DFT results

A (112̄0) slab of CsInO₂ [P6₃/mmc] (5.1 Å film) was studied in PBEsol, where its calculated direct band gap equals 1.759 eV.
Within PBEsol+D3, a neutral selenium antisite on the bismuth site (Se_Bi) (next to 6 Se) in laitakarite (Bi₄Se₃) (28-atom cell, Se-rich) is found to have a formation energy of 1.01 eV.
The (10-10) surface of Al5GaN6 [P31m] (9.4 Å film) was studied in LDA (remark: doubtful: it includes the strain energy of another functional's geometry), where its E_surf equals 2.72 J/m².
A (112̄0) slab of rhombohedral silver antimony telluride (6.5 Å film) was studied in PBE, where its E_surf equals 0.36 J/m².